Calculated properties

1. ReTiMoS6 (P3m1): PBEsol net magnetic moment 0.00 μB/atom
2. Fe7Al2 (P-3m1, no. 164), +3.6% biaxial strain in (0001), no Poisson relaxation: HSE12s net magnetic moment 2.41 μB/atom
3. MnPt5 (Cmmm): WC net magnetic moment 0.76 μB/atom
4. HfMnRu2 (P4/mmm), on the lattice of NbMnRu2: optB86b-vdW net magnetic moment 0.83 μB/atom